First-principles data

## AlB3N2As2 in Pmm2, no. 25
rVV10 results
remark: doubtful: the gap is so narrow that the bands may be inverted
me*: 0.53 m_e

## Mg3PAs in Pmm2, no. 25, +2% biaxial strain in the (001) plane
DFT (PBEsol) results
frequency of the lowest Γ-point optical mode (negative values denote imaginary frequencies): 103.2 cm-1